Computed values

crystal, space group, functional, inverse range of the dielectric screening [Å⁻¹]
HgSnS3, "C222_1, no. 20", a fit to the RPA's screening (on r2SCAN's bands), 1.20